Calculations on MgFeGa (space group P4/nmm) with r²SCAN yield a states at the Fermi level per eV per atom of its element (Fe 3d) of 0.93, a states at the Fermi level per eV per atom of its element (Ga 4s) of 0.056 and a states at the Fermi level per eV per atom of its element (Ga 4p) of 0.61. With r²SCAN, we obtain for YPd8Cu4 (space group I4/mmm) a states at the Fermi level per eV per atom of its element (Y 4d) of 0.28, a states at the Fermi level per eV per atom of its element (Pd 4d) of 0.40 and a states at the Fermi level per eV per atom of its element (Cu 3d) of 0.13. Calculations on Ba2NiCuP2 (space group P-6m2) with r²SCAN yield a states at the Fermi level per eV per atom of its element (Ba 5d) of 0.13, a states at the Fermi level per eV per atom of its element (Ni 3d) of 0.76, a states at the Fermi level per eV per atom of its element (Cu 3d) of 0.13 and a states at the Fermi level per eV per atom of its element (P 3p) of 0.34. With r²SCAN, we obtain for Zr6Ru5Pt (space group Immm) a states at the Fermi level per eV per atom of its element (Zr 4d) of 0.53, a states at the Fermi level per eV per atom of its element (Ru 4d) of 0.52 and a states at the Fermi level per eV per atom of its element (Pt 5d) of 0.72. With r²SCAN, we obtain for CsCl-type ScCd a states at the Fermi level per eV per atom of its element (Sc 3d) of 1.30 and a states at the Fermi level per eV per atom of its element (Cd 4d) of 0.020. Calculations on Pt2GaSi (space group Pmmn) with r²SCAN yield a states at the Fermi level per eV per atom of its element (Pt 5d) of 0.19, a states at the Fermi level per eV per atom of its element (Ga 4s) of 0.069, a states at the Fermi level per eV per atom of its element (Ga 4p) of 0.31 and a states at the Fermi level per eV per atom of its element (Si 3p) of 0.37. Calculations on Mg2Pt3In2 (space group R-3m) with r²SCAN yield a states at the Fermi level per eV per atom of its element (Pt 5d) of 0.15, a states at the Fermi level per eV per atom of its element (In 5s) of 0.049 and a states at the Fermi level per eV per atom of its element (In 5p) of 0.32. Calculations on Pt2AuZn4 (space group Cmmm) with r²SCAN yield a states at the Fermi level per eV per atom of its element (Pt 5d) of 0.20, a states at the Fermi level per eV per atom of its element (Au 5d) of 0.033 and a states at the Fermi level per eV per atom of its element (Zn 3d) of 0.006. Calculations on Ti5MoPt4 (space group P4/mmm) with r²SCAN yield a states at the Fermi level per eV per atom of its element (Ti 3d) of 1.31, a states at the Fermi level per eV per atom of its element (Mo 4d) of 0.68 and a states at the Fermi level per eV per atom of its element (Pt 5d) of 0.32. With r²SCAN, we obtain for MgFe2RuC (space group P4/mmm) a states at the Fermi level per eV per atom of its element (Fe 3d) of 0.49, a states at the Fermi level per eV per atom of its element (Ru 4d) of 0.37 and a states at the Fermi level per eV per atom of its element (C 2p) of 0.075. With r²SCAN, we obtain for NbRuRhAu (space group Pmmm) a states at the Fermi level per eV per atom of its element (Nb 4d) of 0.25, a states at the Fermi level per eV per atom of its element (Ru 4d) of 1.11, a states at the Fermi level per eV per atom of its element (Rh 4d) of 1.02 and a states at the Fermi level per eV per atom of its element (Au 5d) of 0.32. Calculations on Ag3ZrBr8 (space group R-3m) with r2SCAN+rVV10 yield a states at the Fermi level per eV per atom of its element (Ag 4d) of 0.73, a states at the Fermi level per eV per atom of its element (Zr 4d) of 0.18 and a states at the Fermi level per eV per atom of its element (Br 4p) of 0.53.